Simulation summary

amorphous 1:1:4 indium-gallium-zinc oxide, O atom (bonded to 1 Ga and 3 Zn at 1.86 to 2.06 Å), quenched, defect-free, sample ID 4; DFT-r2SCAN (remark: such values missed their lab check; a learned potential made the glass); nuclear quadrupole coupling constant C_Q of ¹⁷O -2.50 MHz; EFG tensor asymmetry 0.70
bare Ir(111) surface, In atom (in CH3In; bonded to C, and to 3 Ir of the surface) of reacted InMe3 (split into CH3In (on Ir) and 2 × CH3 (on Ir)), θ = 0.98 nm⁻²; RPBE ΔSCF on r2SCAN+rVV10 geometries (remark: not checked against measurements; other products may be lower); core-level In 3d5/2 binding-energy shift (relative to In bonded to 3 C in gaseous InMe3, after adding the adsorbate-free surface's work function) -1.22 eV
bare tetragonal W2N(001), of the β-Mo2N type, reaction H2 → H* + H* (on the surface's metal atoms), cell footprint 1.46 nm²; RPBE//r2SCAN+rVV10 (remark: not checked against measurements; its electronic state is in doubt; the slab has a lower form); E(adsorbed products) − E(separated reactants), with the surface annealed -0.93 eV
bare Ru(0001) surface, surface Ru atom (bonded to 9 Ru, and to O and C of the adsorbate; level with the adsorbate-free surface's top heavy atom; one of 2 alike) beside the adsorbed product of the step W(CO)5* → W(CO)4* + CO* (earlier: W(CO)6 dissociates at its bond to CO), θ = 0.99 nm⁻²; r2SCAN ΔSCF on r2SCAN+rVV10 geometries (remark: its lab check passed, but had no case like this; the product may have lower forms); ruthenium 3d5/2 electron binding energy below the Fermi level after calibration against a single experimental peak 279.80 eV; Ru 3d5/2 chemical shift referenced to the substrate's own Ru 3d5/2 line -0.19 eV; initial-state contribution to the Ru 3d5/2 core-level shift relative to the substrate peak -0.14 eV; core-hole screening contribution to the Ru 3d5/2 BE shift relative to the substrate signal -0.05 eV
molecular O2 interstitial defect in amorphous InZnO (In/Zn = 1/3), charge 0, as a triplet O2 molecule, with O bonded to no metal, and O bonded to Zn at 2.47 Å; DFT-r2SCAN (remark: a learned potential made the glass); distance between the two bonded oxygen atoms 1.215 angstrom; highest defect-mode frequency in the harmonic, fixed-host approximation 1485 1/cm; mean QTAIM charge of those O atoms -0.09 e
gas-phase reaction SiF3N(CH3)2 → SiF3NCH3 + CH3; a collision-limit estimate on ωB97M-V//PBE0-D3(BJ) with Lindemann falloff (remark: not checked against measurements); log₁₀ k_ub (s⁻¹), upper bound at T = 300 °C and p(N2) = 100 Pa -14.4
Mg/Hf co-substituted wurtzite AlN with cation-site fractions of 4.17% Mg and 4.17% Hf, fully relaxed Al44Mg2Hf2N48 supercell, one special quasi-random structure; DFT-HSE06; stiffened longitudinal acoustic velocity along c 10.05 km/s
amorphous InGaZnO4 (cooled at 3 K/ps), O atom (bonded to 1 In, 1 Ga and 1 Zn; 3.53 Å from the defect) at interstitial H (charge +1; as a hydroxyl; nearest metals Zn at 2.4 Å, Zn at 2.5 Å, In at 2.6 Å, Ga at 2.9 Å and In at 3.0 Å); DFT-r2SCAN (remark: not checked against measurements; a learned potential made the glass; includes a lasting rearrangement of the glass; without the cell's charged background, about 0.2 eV higher per unit of positive charge; with the core hole its sign may differ); initial-state O 1s core-level binding energy shift relative to the O average in the defect-free film -0.12 eV; initial-state O 1s core-level shift (CLS) from the same atom's binding energy in the pristine structure 0.17 eV
F-adsorbed W(110) (θ = 28.3 F/nm², initially adsorbate-free surface), simulation cell with a 0.85 nm² cross-section parallel to the surface; r2SCAN+rVV10 (remark: a rebuilt layer, which a real surface needn't reach); mean Bader charge on the unmodified surface, lifted W bonded to 6 added F -0.07 e; post-modification mean Bader charge, lifted surface W bonded to 6 added F 3.43 e
wurtzite AlN with Sr on 4.17% of the cation sites and Hf on 4.17% of the cation sites, stress-free, one quasi-random Al44Sr2Hf2N48 cell; r2SCAN+rVV10 (remark: this method missed its lab check); thickness coupling coefficient kt² 8.3 %
Si40C44H60 model of a-SiC:H at 42 at% H, reaction Si-CH3 + H2O → Si-OH + CH4 of one molecule with one Si-CH3 bond, at one 1.88 Å bond picked as typical, with the attacked Si bonded to 1 H and 3 C, and the leaving C to 3 H and 1 Si at angles of 109°, 111° and 115° to the bond, in the product; r2SCAN+rVV10 (remark: the glass is a bond-switching model); distance of the molecule's oxygen atom from the attacked silicon atom 1.67 angstrom
alpha-cristobalite SiO2 (101) surface carrying 4.9 × 10¹⁴ single silanols/cm², cell's unreacted O-H bonds (3, held in place) around the step O-H* + SiMe3Cl → O-SiMe2Cl* + CH4, cell covering 1.6 square nanometres; PBEsol Born charges (remark: not checked against measurements; rough, from few k-points); summed IR stretch intensity (before the step, E ⊥ surface) 22 km/mol
ZnO (P63mc) with Zr on 6.25% of the Zn sites (2.6×10²¹ cm⁻³), periodic array of neutral dopants, at the undoped r2SCAN lattice, no spin-orbit coupling; LAK on r2SCAN geometries (remark: the same calculation in HSE06 missed its lab check); Fermi energy measured from the top of the valence band 3.581 eV; upward shift of the absorption onset energy 2.462 eV; optical effective mass of the conduction electrons 0.740 m₀; Drude plasma frequency 3.14 eV
Al (space group Fm-3m), jump of one solute Nb atom into a neighboring Al vacancy, 2.83 Å jump with fractional vector 0, 0.5, 0.5; DFT-r2SCAN (remark: not checked against measurements); migration barrier 1.69 eV
amorphous 2:1:3 indium-gallium-zinc oxide, Zn atom (neighbours O at 1.90, 1.92 and 1.94 Å; nearest metal In at 2.64 Å; 3.81 Å from the defect) at an O vacancy (charge +1; the missing O was bonded to 3 In and 1 Zn; nearest metals In at 2.3 Å, In at 2.4 Å, Zn at 2.5 Å, In at 2.8 Å and Ga at 3.0 Å); DFT-r2SCAN (remark: a learned potential made the glass; this form is never the stable one in HSE06); integrated s spin density within the atom's PAW sphere 0.006 electrons; p spin population ρ_p inside the atom's PAW sphere 0.033 electrons; d-orbital spin population in the atom's PAW sphere 0.035 electrons
NH3 adsorbed on fluorinated wurtzite ZnO(10-10), with 11.9 F per nm², coverage 0.75 per nm², intact; ωB97M-V//r2SCAN+rVV10 (remark: not checked against measurements; the surface is metastable, as it has a lower form; a bond of the surface opens); adsorption energy (negative if bound) -1.34 eV